{"compound": "rhombohedral lanthanum nickel manganite", "method": "r2SCAN+U", "FM stabilisation energy with both spin configurations on a common structure [meV per magnetic atom]": 35.1, "shift in FM stabilisation energy relative to antiparallel order for each 1% of volume expansion [meV per magnetic atom]": -0.64, "relative volume difference between parallel and antiparallel spin alignments (parallel minus antiparallel) [%]": -0.10, "FM/AFM ratio of local magnetic moment magnitudes": 1.02}
{"compound": "O3-NaCrO2", "space_group": "R-3m", "method": "r2SCAN+U", "FM stabilisation energy with both spin configurations on a common structure [meV per magnetic atom]": -25.1, "shift in FM stabilisation energy relative to antiparallel order for each 1% of volume expansion [meV per magnetic atom]": 2.45, "relative volume difference between parallel and antiparallel spin alignments (parallel minus antiparallel) [%]": 0.70, "FM/AFM ratio of local magnetic moment magnitudes": 1.01, "absolute change in the FM–AFM energy difference for a 1% volume increase [meV per magnetic atom]": 2.45, "magnitude of ΔV/V needed to equalise the energies of the two magnetic phases [%]": 7.8}
{"compound": "NiCoAc2O6", "space_group": "R-3", "method": "r2SCAN+U", "FM stabilisation energy with both spin configurations on a common structure [meV per magnetic atom]": 72.8, "shift in FM stabilisation energy relative to antiparallel order for each 1% of volume expansion [meV per magnetic atom]": -0.44, "relative volume difference between parallel and antiparallel spin alignments (parallel minus antiparallel) [%]": -0.07, "FM/AFM ratio of local magnetic moment magnitudes": 1.07}
{"compound": "mackinawite (iron(II) sulfide)", "space_group": "P4/nmm", "method": "r2SCAN+rVV10", "FM stabilisation energy with both spin configurations on a common structure [meV per magnetic atom]": -439.0, "shift in FM stabilisation energy relative to antiparallel order for each 1% of volume expansion [meV per magnetic atom]": 3.19, "FM/AFM ratio of local magnetic moment magnitudes": 1.13, "percentage loss of antiferromagnetic stabilisation energy (vs FM) under 1% tensile volumetric strain [%]": 0.7, "energy of the ferromagnetic state relative to the antiferromagnetic state at the same geometry [meV per magnetic atom]": 439}